Simulation summary

bare AlN(10-10) surface, ordered monolayer of the thiol C11H22S (R-SH → RS* + H*, R = undec-10-enyl, H* on a surface anion), molecular coverage 4.32 nm⁻², 2 per periodic cell / r2SCAN+rVV10 on rev-vdW-DF2 geometries (remark: this kind of calculation missed its lab check; such changes were mostly too negative) / ΔWF upon coating (vacuum-level offset, band bending not included) -0.06 eV
α-cristobalite SiO2(101) with 4.9 single silanols per nm², N atom (in C4H11N2Sb; bonded to 2 C and Sb) of the adsorbed product of the step O-Sb(NMe2)2* + H → O-Sb(NMe2)(NMeCH2)* + H2 (earlier: Sb(NMe2)3 binds at O-H and loses NMe2 as HNMe2), coverage 0.61 per nm² / r2SCAN ΔSCF on r2SCAN+rVV10 geometries (remark: its lab check passed, but had no case like this; the product may have lower forms; less sure, as electrons probably drifted into a level that the hole pulls down) / N 1s binding energy (referenced to the vacuum level of the adsorbate-free surface, calibrated to one measured line) 404.54 eV
diamond-cubic germanium, interstitial F atom complexed with a Ge vacancy, at the measured lattice, charge 0, spin 1/2, about Cs symmetry, nucleus: Ge with 4 Ge at 2.44 to 2.47 Å, 6.08 Å from the atom with the most spin, mean of 2 alike / DD-PBE0 on HSE06 geometries (remark: sensitive to the k-mesh; the isotropic part lacks core polarization) / ⁷³Ge isotropic HF parameter a -16.7 MHz / ⁷³Ge dipolar hyperfine constant T (A∥ = a_iso + 2T) -0.65 MHz
amorphous In-Ga-Zn-O (In:Ga:Zn = 1:3:6), O atom (neighbours Ga at 1.94 Å (which has 4 O), Zn at 2.00 Å (5 O), Zn at 2.03 Å (4 O), In at 2.17 Å (5 O); 2.52 Å from the defect) at an O vacancy (charge +2; the missing O was bonded to 1 In, 1 Ga and 2 Zn; nearest metals Ga at 2.2 Å, Zn at 2.2 Å, Zn at 2.3 Å, In at 2.5 Å and Zn at 2.9 Å) / HSE06 ΔSCF on r2SCAN geometries (remark: not checked against measurements; a learned potential made the glass; without the cell's charged background, about 0.2 eV higher per unit of positive charge) / O 1s core-level shift (CLS) from the mean O binding energy in the pristine film 0.91 eV
BN [F-43m], C on B's site next to S on N's site, charge +1, spin 1/2, about C3v symmetry, nucleus: S with 3 B at 1.77 Å and 1 C at 1.99 Å, part of the defect, 1.99 Å from the atom with the most spin / PBEsol on HSE06 geometries / quadrupole coupling constant (QCC) eQV_zz/h for sulfur-33 3.42 MHz / spin density integrated over the atom's Voronoi cell 0.167 electrons
amorphous In-Ga-Zn oxide (In:Ga:Zn = 5:1:3), O atom (bonded to 1 In, 1 Ga and 1 Zn; 2.70 Å from the defect) at an O vacancy holding one H (charge -1; as H on metal; the missing O was bonded to 4 In; nearest metals In at 1.7 Å, In at 1.8 Å, In at 2.2 Å, In at 2.4 Å and Zn at 3.2 Å) / DFT-r2SCAN (remark: such values missed their lab check; a learned potential made the glass; it may ionize in a larger cell; metals trap two of the electrons, and in HSE06 such forms are almost never as stable as charge +1) / NQCC C_Q for ¹⁷O 4.64 MHz / η_Q 0.32
non-crystalline In-Ga oxide of metal composition In:Ga = 1:1, Ga atom (bonded to 5 O at 1.89 to 1.98 Å), defect-free quenched configuration #7 / DFT-r2SCAN (remark: such values missed their lab check; a learned potential made the glass) / ⁷¹Ga quadrupolar coupling constant C_Q 23.8 MHz / η_Q 0.15
corundum (aluminum oxide), missing Al atom complexed with Hf replacing Al, charge -3, spin 1/2, about C1 symmetry, nucleus: Al with 6 O at 1.86 to 1.95 Å, part of the defect, 3.58 Å from the atom with the most spin / r2SCAN on HSE06 geometries / spin density integrated over the atom's Voronoi cell 0.001 electrons
oxygen interstitial near the heterointerface of an amorphous HfO₂ film on amorphous In₂O₃, 1.7 Å into the amorphous HfO2 from interface 2, bonded to 2 In + 1 O at charge +2, bonded to 2 Hf + 1 In at charge -2 / DFT-HSE06 (remark: one site in one model; its depth differs with its charge) / net spin magnetic moment in charge state +1 1 Bohr magnetons / shortest bond length of the O atom, to O, charge state +1 1.297 Å / IAO charge of the O atom, charge state +1 -0.21 e / maximum on-site spin moment from Hirshfeld partitioning, on O, charge state +1 0.52 Bohr magnetons
Sn-doped monoclinic ZrO₂ (P21/c) with 6.25% of cation sites substituted, in-plane lattice fixed to the polar phase's (111) plane at +2% biaxial strain, most stable orientation of this phase, one Zr₃₀Sn₂O₆₄ special quasirandom structure / DFT-PBEsol (remark: not checked against measurements) / mean strain-clamped static permittivity, electronic plus ionic 21.8 / out-of-plane static permittivity at fixed strain, long axis about 55° and twofold axis about 55° from the film normal, with the normal inside the obtuse monoclinic angle 22.3 / direction-averaged optical permittivity 5.46 / minimum principal static dielectric constant (clamped, constant strain) 18.3 / intermediate principal value of the clamped static dielectric tensor 22.9 / largest principal static ε_r at constant strain 24.1
rhombohedral LAO [R-3c], Sb replacing Al, charge-state-specific ground-state geometry / DFT-HSE06 (remark: rough, as the host's stress is far from linear; not checked against measurements) / relaxation volume of the defect with charge +2, electron chemical potential at the VBM 11.8 Å3 / relaxation volume of the defect with charge +2, electron chemical potential at the CBM 8.9 Å3 / biaxial strain coefficient of the formation energy ((001) plane, tensile strain positive) in charge state +2, Fermi energy at the valence-band maximum -240 meV/% / strain coefficient of the formation energy for uniaxial stress along [100], tension positive, charge state q = +2, E_F = VBM -53 meV/%
F on O's site in amorphous In-Ga-Zn oxide (In:Ga:Zn = 5:1:6), at an O site originally bonded to Ga at 1.84 Å, In at 2.06 Å, In at 2.16 Å / HISS (remark: a learned potential made the glass; not checked against measurements; one site in one model; one of its charges may have a lower form; includes a lasting rearrangement of the glass) / E_c − ε(+1/−1) -0.73 eV
gaseous InMe3(SMe2), name: (dimethyl sulfide)trimethylindium / CCSD(T)//ωB97X-D3(BJ) (remark: not checked against measurements; the ion is at best metastable; a dipole-bound anion wouldn't show in this basis) / adiabatic electron affinity (anion is a weakly bound complex of fragments) -0.03 eV
a bilayer of GaSe-type GaInSe2 (Se-In-Ga-Se from the bottom) on SnSe2 with its upper layer shifted 1/6 of the cell's long diagonal from AbC CbbC stacking, sites lettered from the bottom, anions in capitals, strained to a common lattice, AbC AccA is at 1/3 / r2SCAN+rVV10 (remark: not checked against measurements) / energy relative to AbC AccA stacking 49.08 meV per unit cell / van der Waals gap (distance between facing atomic planes) 3.562 Å / electrostatic potential jump from the vacuum below to the vacuum above 293.3 mV
WSe₂ 6-layer with stacking sequence AbA/BcB/CaC/BcB/CaC/AbA, registry given bottom first, anions in caps / r2SCAN+rVV10 (remark: not checked against measurements) / site-averaged electrostatic potential difference φ_2 − φ_1 (layers indexed bottom to top) -40.4 mV / transferred electron density Δn from layer 1 (lower) to layer 2 (upper) 1.35 ×10¹² cm⁻² / site-averaged electrostatic potential difference φ_3 − φ_2 (layers indexed bottom to top) -47.5 mV / transferred electron density Δn from layer 2 (lower) to layer 3 (upper) 1.47 ×10¹² cm⁻² / site-averaged electrostatic potential difference φ_4 − φ_3 (layers indexed bottom to top) 46.9 mV / transferred electron density Δn from layer 3 (lower) to layer 4 (upper) -1.50 ×10¹² cm⁻²
rock-salt lead(II) sulfide, Ta replacing Pb / DD-RSH-CAM + a hydrogenic model with r2SCAN's band mass (remark: spin-orbit coupling matters here, and is left out; less sure for a partly filled d or f shell; this method missed its lab check) / ε(+3/+2) − E_v 0.59 eV / E_c − ε(+3/+2) 0.00 eV / ε(+2/+1) − E_v 0.59 eV / E_c − ε(+2/+1) 0.00 eV / ε(+1/0) − E_v 0.59 eV / donor ionization energy (+1/0) 0.00 eV
non-crystalline Ga-Zn oxide of metal composition Ga:Zn = 2:1, O atom (bonded to 2 Ga and 1 Zn at 1.84 to 2.04 Å), defect-free quenched configuration #8 / DFT-r2SCAN (remark: such values missed their lab check; a learned potential made the glass) / NQCC C_Q for ¹⁷O 5.23 MHz / η_Q 0.56
the gas-phase dissociative ionization e⁻ + ZnMe(SiMe3) → ZnMe⁺ + SiMe3 + 2 e⁻ / CCSD(T)//ωB97X-D3(BJ) (remark: not checked against measurements) / thermochemical threshold E_th(0 K) 10.25 eV
non-crystalline Ga-Zn oxide of metal composition Ga:Zn = 1:2, Ga atom (with a share of the trapped electrons; neighbours O at 1.90, 1.91 and 1.93 Å; nearest metal Zn at 2.60 Å; 5.35 Å from the defect) at interstitial H (charge -1; as a hydroxyl; nearest metals Zn at 2.5 Å, Zn at 2.6 Å, Ga at 2.7 Å, Zn at 2.7 Å and Ga at 2.7 Å) / DFT-r2SCAN (remark: such values missed their lab check; a learned potential made the glass; metals trap two of the electrons, and in HSE06 such forms are almost never as stable as charge +1; includes a lasting rearrangement of the glass; the sign means little, as η is near 1) / ⁷¹Ga quadrupolar coupling constant C_Q -20.7 MHz / η_Q 0.99
4H-SiC(0001), with one OH on each top Si atom, band of the Si-O stretch of OH bonded to Si (mixed with the bend of OH bonded to Si; motion of the slab's own bonds; 9 modes per cell) at the reacting site after the step O-H* + HfCl4 → O-HfCl3* + HCl, 1.0 nm² cell / r2SCAN+rVV10 (remark: an idealized termination; the product may have lower forms) / min. harmonic freq. in the band 837 cm-1 / ω_harm (highest mode of the band) 936 cm-1 / ω_harm for an E-field along the surface normal 900 cm-1 / harmonic wavenumber ν̃ probed by an in-plane electric field 884 cm-1
H_i near the interfaces of the ZrO₂/SiO₂/Si(001) stack, interface 2, first SiO₂/ZrO₂ contact, site 0.7 Å inside a-SiO₂, coordinated by 1 O at q = +1, by 1 Zr at q = -1 / HISS (remark: one site in one model; the H stays a proton, with its electrons on the stack's own atoms; its depth differs with its charge; the same calculation in HSE06 missed its lab check) / effective correlation energy U_eff at charge state 0 -4.08 eV
reactant complex of the gas-phase abstraction SiH(N(CH3)2)3 + Br → SiH(N(CH2)(CH3))(N(CH3)2)2 + HBr, 2S+1 = 2 / ωB97X-D3(BJ) / interatomic distance R(C-H) for the bond cleaved during the reaction 1.10 Å / Mayer bond order of the C–H bond broken in the reaction 0.95 / distance between the Br and H atoms that become bonded in the reaction 3.03 Å / bond order (Mayer) of the Br–H bond formed on going from reactants to products 0.00
a Ga vacancy near the interface of pseudomorphic Al0.5Ga0.5N on GaN(0001), 3.5 Å into the Al0.5Ga0.5N from interface 2, the N face, (000-1), of GaN against Al0.5Ga0.5N, at a site bonded to 4 N / DFT-HSE06 (remark: one site in one model) / net spin magnetic moment in charge state -1 2 Bohr magnetons / shortest distance between N atoms on opposite sides of the vacancy, charge state -1 3.46 Å / maximum on-site spin moment from Hirshfeld partitioning, on N, charge state -1 0.72 Bohr magnetons
a Ga vacancy near the interface of Al2O3 on As-terminated In0.5Ga0.5As(001), 5.4 Å into the In0.5Ga0.5As from interface 1, the upper As-terminated (001) face of In0.5Ga0.5As against Al2O3, at a site bonded to 4 As / DFT-r2SCAN (remark: one site in one model; one charge is only metastable; the defect moves or rebonds away from this site; the same calculation in HSE06 missed its lab check) / defect transition level (+3/+2) above E_V of In₀.₅Ga₀.₅As -0.12 eV / defect transition level (+3/+1) above E_V of In₀.₅Ga₀.₅As -0.31 eV / defect transition level (+2/+1) above E_V of In₀.₅Ga₀.₅As -0.50 eV / defect transition level (+1/-3) above E_V of In₀.₅Ga₀.₅As 0.34 eV
Ti(N(CH3)2)2Cl2 adsorbed on Si-terminated C54-TiSi2(111) precovered with 5.1 I per nm², in-plane cell area 1.36 nm² / optB88-vdW//rev-vdW-DF2 (remark: the same calculation in rev-vdW-DF2 missed its lab check on clean surfaces; it binds differently on the clean surface) / ΔΔE_ads vs. clean surface (positive = weaker binding) 0.98 eV
copper dialuminide [I4/mcm], random substitution of copper by palladium, concentration 9% on the copper sublattice, 2.9 per 100 sites overall, frozen ions, orientationally averaged / LDA + Kubo-Greenwood on PBEsol geometries (remark: the extrapolation to zero broadening is over 20% unsure; may be somewhat high, as the method gives the perfect crystal a resistivity too) / residual resistivity ρ_0 3.6 μΩ-cm / residual resistivity per unit defect concentration 1.3 μΩ cm per % of sites
SiH₂Cl₂* → SiHCl₂* + H* elementary reaction on Si-terminated MnP-type RhSi ((011) facet, axes b < a < c) with an F precoverage of 10.1 per nm², in-plane cell area 1.58 nm² / rev-vdW-DF2 (remark: this method missed its lab check on clean surfaces' barriers; the surface itself rearranges; the layer rearranges into a lower form than its reference; the layer has a lower arrangement that the search missed; counts from the reactant's rearranged layer; may include a further rebuilding of the surface) / activation barrier relative to the adsorbed reactant 0.11 eV
P42/nmc tetragonal ZrO₂ containing 12.5% aluminum and 6.25% tungsten on the metal sites, 0 GPa, Zr₂₆Al₄W₂O₆₄ quasirandom supercell, single configuration / HSE06 on r2SCAN+rVV10 geometries (remark: not checked against measurements; the tetragonal cell is distorted, and is tetragonal only on average) / calculated band gap (counting any defect levels) 4.34 eV
interstitial H atom near the interface of an Al₂O₃ layer on Si(001), 6.3 Å into the amorphous Al2O3 from interface 1, the upper (001) face of Si against Al2O3, bonded to 1 O at charge +1, bonded to 2 Al at charge -1, Fermi level at the VBM of Si, against H2 molecules / HISS (remark: one site in one model; includes a wider rearrangement of the stack; not converged with the cell's size; not checked against measurements) / ΔE_f, charge state +1 -1.04 eV
H₂O + Si(OH)₃(Ge(GeH₃)₃) → Si(OH)₄ + GeH(GeH₃)₃ (in water), un-ionized molecules at 1 M in pure water, without explicit solvation / PBE0-D3(BJ)/SMD//B3LYP-D4 (remark: checked against only a few measurements) / change in Gibbs energy on reaction at 25 °C -84.3 kJ mol⁻¹
H-terminated Si(111) with one H per top-layer Si atom, etch step Cl2(g) → Cl (on a further Si) + Cl (on a further Si), with the surface's Si-Si and Si-Si parted, and Si-H formed (the first reaction of Cl2 near the Si-Si back bond of (*Si)SiCl3; once the site has reacted with 2 HCl), surface area of 1.15 nm² per cell / RPBE//r2SCAN+rVV10 (remark: r2SCAN+rVV10 missed its lab check on barriers; another bond may react more easily) / activation energy from the adsorbed state 0.95 eV / energy of the TS referenced to the separated reactants 1.10 eV / reverse barrier 1.12 eV / overall energy barrier (largest energy rise from any state to any later state) 1.10 eV
amorphous In-Ga-Zn-O (In:Ga:Zn = 3:1:1), O atom (bonded to 2 In, 1 Ga and 1 Zn; 3.50 Å from the defect) at an O vacancy with one H 2.7 Å away (charge -1; as H on metal; the missing O was bonded to 4 In; the metals nearest to the vacant site are In at 1.9 Å, In at 2.3 Å, In at 2.6 Å, In at 2.7 Å and In at 2.8 Å) / DFT-r2SCAN (remark: not checked against measurements; a learned potential made the glass; it may ionize in a larger cell; metals trap two of the electrons, and in HSE06 such forms are almost never as stable as charge +1; without the cell's charged background, about 0.2 eV higher per unit of positive charge; with the core hole its sign may differ) / initial-state O 1s core-level binding energy shift relative to the O average in the defect-free film -0.21 eV / O 1s binding energy shift without final-state effects, relative to the same atom in the absence of the defect 0.51 eV